Computed values

- La2GaAl2Si3 (Pm): HSE12s computed band gap 0.00 eV